Calculations on the third intermediate in the aqueous cleavage of the Si-P bond of SiF3-PH2 (a cluster model of phosphorus-doped silicon) by water (3 further explicit waters, in pure water, associative path; at this point: adduct) with B3LYP-D4/C-PCM yield a d(Si–P) for the bond to the leaving group of 2.356 Å, an internuclear separation R(Si–O) of the new bond of 1.637 Å and an angle between the newly bound group and the leaving group at the reaction center of 119 °.
Calculations on the third intermediate in the aqueous cleavage of the Si-P bond of SiF3-PH2 (a cluster model of phosphorus-doped silicon) by HF (3 further explicit waters, etchant at 1 mol/L, associative path; at this point: adduct) with B3LYP-D4/C-PCM yield a d(Si–P) for the bond to the leaving group of 2.566 Å, an internuclear separation R(Si–O) of the new bond of 1.822 Å and an angle between the newly bound group and the leaving group at the reaction center of 87 °.